DFT results

Task: estimate the r²SCAN result for InAs:Cl (F-43m, [Cl] = 1.1×10²¹ cm⁻³, 6.25% of the As sublattice) (periodic array of neutral dopants, at the undoped r2SCAN+rVV10 lattice, site symmetry mm2) (remark: not checked against measurements; the host is distorted throughout the cell).
Answer: mean nearest-neighbor distance of Cl 2.889 Å, shortest nearest-neighbor distance of Cl 2.588 Å, longest nearest-neighbor distance of Cl 3.191 Å, displacement of Cl from the lattice site 1.11 Å, mean nearest-neighbor distance of the replaced atom in the undoped host 2.634 Å and mean linear lattice strain if the cell were freed -0.083 %